{"formula": "Mg2V3O8", "sg": "P63mc, #186", "xc": "HISS", "net magnetization [μ_B/atom]": 0.23}
{"formula": "TiCu7", "sg": "Fm-3m, #225", "xc": "DFT-HSE06", "net magnetization [μ_B/atom]": 0.25}
{"formula": "MgFeO4", "sg": "Pnc2", "case": "on the lattice of MgRuO4", "xc": "DFT-PBEsol", "net magnetization [μ_B/atom]": 0.33}
{"formula": "Ba2IrZnO6", "sg": "Fm-3m, #225", "xc": "DFT (LDA)", "remark": "not the ground state", "net magnetization [μ_B/atom]": 0.17}